Simulation summary

[DFT (r2SCAN)] ZrNbFe4 in F-43m: mass density = 7.89 g cm⁻³, energy relative to competing phases = 28 meV per atom, E_coh = 5.22 eV/atom, D(E_F) = 0.84 per eV per atom
[DFT (r2SCAN)] (1-11)-oriented Fe4GaMn surface in P-1, triclinic: work function Φ = 4.06 eV
[r2SCAN+rVV10] MgZn4S5 in I-4: volume per atom = 19.9 Å³/atom
[r2SCAN with the gap of HSE06, with independent particles] CuPt-ordered AlAs2Ga: maximum refractive index over all polarization directions at a wavelength of 1550 nm = 3.08
[hybrid DFT (HSE06)] Gd2Sn2O7 in Fd-3m (remark: with a line 98% as strong at 306 cm⁻¹): dominant Raman peak frequency from the HSE06 hybrid functional = 501 cm-1
[DFT (r2SCAN)] GeHf3N2 in P6_3/mmc, hexagonal: shear modulus G = 112 GPa, Young's modulus (Y) = 284 GPa
[DFT (r2SCAN)] Bi2F4O in C2/c, monoclinic: net spin moment = 0.00 μ_B/atom
[r2SCAN+rVV10] Pd3Re in P-6m2, hexagonal: incompressibility = 238 GPa
[DFT (r2SCAN)] cubic perovskite BaNbO3 in Pm-3m: shear modulus G = 100 GPa, Young's modulus (Y) = 253 GPa
[r2SCAN, without spin-orbit coupling, over all directions] ilmenite O3SnZn: electron band mass = 0.23 mₑ
[Boltzmann equation in r2SCAN+rVV10] AgCu2Se4Ta in P-42m, tetragonal: fractional contribution of intermode tunnelling to κ_ph at T = 300 K from the phonon Boltzmann equation in r2SCAN = 1.00 %, ratio of maximum to minimum directional lattice thermal conductivity at 300 K from the Boltzmann transport equation with the r2SCAN functional = 1.52, lattice contribution to the thermal conductivity along the least conducting axis at 300 K, calculated by solving the BTE with the r²SCAN functional = 2.99 W/(m K), mean fractional phonon linewidth at T = 300 K from r²SCAN Boltzmann transport calculations = 1.80 %, mean phonon thermal conductivity κ_ph at 300 K calculated using r2SCAN with van der Waals corrections = 4.03 W/(m K)
[hybrid DFT (HSE06)] HfIn2O5 in Pnma, orthorhombic: phonon thermal conductivity in the direction of highest conductivity at 300 K from HSE06 Boltzmann transport calculations = 2.90 W/(m K)